## KBaRhH6 [F-43m], Sr at the K position
the study of a defect in HSE06 (with r2SCAN's lattice and size correction) results
defect's deepest level by HSE06, from the nearer band edge: 0.25 eV
dopant donor level below the conduction-band bottom, by HSE06: 0.25 eV

## Zn2GaO2N [Cmc2_1], F at the O position
a hydrogen-like model (on r2SCAN+rVV10's band mass) results
remark: a hydrogen-like estimate
defect's deepest level by HSE06, from the nearer band edge: 0.03 eV
dopant donor level below the conduction-band bottom, by HSE06: 0.03 eV

## ordered In0.25Ga0.75Sb [P-43m], Si at the Ga position
a hydrogen-like model (on r2SCAN+rVV10's band mass) results
remark: a hydrogen-like estimate
defect's deepest level by HSE06, from the nearer band edge: 0.00 eV
Si's donor level below the conduction-band bottom, by HSE06: 0.00 eV

## ZnAl2GeN4 [I-42m], Si at the Al position
a hydrogen-like model (on r2SCAN's band mass) results
remark: a hydrogen-like estimate
defect's deepest level by HSE06, from the nearer band edge: 0.05 eV
dopant donor level below the conduction-band bottom, by HSE06: 0.05 eV

## ordered In0.875Al0.125As [F-43m], Fe interstitial
the study of a defect in HSE06 (with r2SCAN+rVV10's lattice and size correction) results
defect's deepest level by HSE06, from the nearer band edge: 0.11 eV

## ZnIn2SnP4 [I-42m], Bi at the Zn position
the study of a defect in HSE06 (with r2SCAN's lattice and size correction) results
defect's deepest level by HSE06, from the nearer band edge: 0.24 eV

## Mg4TiN4 [P-1], O at the N position
a hydrogen-like model (on r2SCAN+rVV10's band mass) results
remark: a hydrogen-like estimate
defect's deepest level by HSE06, from the nearer band edge: 0.04 eV
dopant donor level below the conduction-band bottom, by HSE06: 0.04 eV

## Hg3(AsO4)(BO3) [Pna21], F on O's site
a hydrogen-like model (on r2SCAN's band mass) results
remark: a hydrogen-like estimate
defect's deepest level by HSE06, from the nearer band edge: 0.02 eV
dopant donor level below the conduction-band bottom, by HSE06: 0.02 eV

## Tl2MgSnSe4 [I-42m], H interstitial
the study of a defect in HSE06 (with r2SCAN+rVV10's lattice and size correction) results
defect's deepest level by HSE06, from the nearer band edge: 0.05 eV
interstitial hydrogen's donor level below the conduction-band bottom, by HSE06: 0.05 eV

## tetragonal In2S3, Hf at the In position
a hydrogen-like model (on r2SCAN's band mass) results
remark: a hydrogen-like estimate
defect's deepest level by HSE06, from the nearer band edge: 0.02 eV
Hf's donor level below the conduction-band bottom, by HSE06: 0.02 eV

## CdSiN2 [Pna2_1], Ta at the Si position
a hydrogen-like model (on r2SCAN's band mass) results
remark: a hydrogen-like estimate
defect's deepest level by HSE06, from the nearer band edge: 0.04 eV
Ta's donor level below the conduction-band bottom, by HSE06: 0.04 eV

## Pb2Ti3O8 [C2/m], Fe interstitial
the study of a defect in HSE06 (with r2SCAN+rVV10's lattice and size correction) results
defect's deepest level by HSE06, from the nearer band edge: 1.38 eV

## Al4SbAs3 [P-43m], Zr on Al's site
the study of a defect in HSE06 (with r2SCAN+rVV10's lattice and size correction) results
defect's deepest level by HSE06, from the nearer band edge: 0.17 eV
Zr's donor level below the conduction-band bottom, by HSE06: 0.17 eV

## Sr3La(CN2)2F5 [Cm], Y at the Sr position
the study of a defect in HSE06 (in r2SCAN+rVV10's lattice) results
defect's deepest level by HSE06, from the nearer band edge: 1.06 eV
dopant donor level below the conduction-band bottom, by HSE06: 1.06 eV

## Cd3(BO3)(PO4) [Pna2_1], F at the O position
a hydrogen-like model (on r2SCAN's band mass) results
remark: a hydrogen-like estimate
defect's deepest level by HSE06, from the nearer band edge: 0.06 eV
dopant donor level below the conduction-band bottom, by HSE06: 0.06 eV

## Be2Ge2As3P [C2], S at the As position
the study of a defect in HSE06 (with r2SCAN's lattice and size correction) results
defect's deepest level by HSE06, from the nearer band edge: 0.13 eV
S's donor level below the conduction-band bottom, by HSE06: 0.13 eV

## Tl2HgSiTe4 [I-42m], interstitial H
the study of a defect in HSE06 (with r2SCAN+rVV10's lattice and size correction) results
defect's deepest level by HSE06, from the nearer band edge: 0.11 eV
interstitial hydrogen's donor level below the conduction-band bottom, by HSE06: 0.11 eV

## diamond-cubic Ge, substitutional P dopant
a hydrogen-like model (on r2SCAN's band mass) results
remark: a hydrogen-like estimate
defect's deepest level by HSE06, from the nearer band edge: 0.00 eV
P's donor level below the conduction-band bottom, by HSE06: 0.00 eV

## Cd2Ge2As3P [C2], Ta at the Ge position
the study of a defect in HSE06 (with r2SCAN+rVV10's lattice and size correction) results
defect's deepest level by HSE06, from the nearer band edge: 0.37 eV
Ta's donor level below the conduction-band bottom, by HSE06: 0.37 eV